Simulation summary

Compound & Space group & Case & Method & Remark & Result \\
\hline
tetragonal W₄Ag & I4/m, tetragonal & Cd substituting for Ag, 1 out of 5 & DFT (r2SCAN) & - & energy of substitution -0.33 eV \\
(112̄0) trigonal InGaP₂ surface & P3m1, trigonal & 6.0 Å thin film & HSE06@PBE & - & ionization energy 5.95 eV \\
(0001) Ni3Sn-type UPt₃ surface & - & 9.9 Å thin film & DFT (r2SCAN) & doubtful: the cell isn't fully relaxed & total magnetic moment per atom 0.45 μB/atom \\
Ni3InSnS2 & R-3m & Zn substituting for In, 1 in 4 & PBEsol+DMFT & - & largest screened d-shell local moment in the paramagnetic phase 0.062 μ_B; maximum equal-time d-shell moment 0.983 μ_B \\
monoclinic W₂Mo₃Se₁₀ & Cm, monoclinic & 2D sheet, 2-layer & rVV10 & - & cleavage energy 0.48 J/m² \\
monoclinic Sr₄GeTeI₂ & P2/m, monoclinic & neutral vacancy on the I sublattice (site 1 of 2), 32 atoms/cell & r2SCAN+rVV10 & - & theoretical energy of the lowest unoccupied state relative to the highest occupied state 0.143 eV \\
CoCu & R-3m & (11-20) surface, 6.2 Å film & DFT (PBEsol) & - & total magnetic moment per atom 0.86 μB/atom \\
(001) tetragonal MoIr₂ surface & I4₁/amd, tetragonal & 11.5 Å thin film & DFT (r2SCAN) & - & surface energy per unit area 3.48 J/m² \\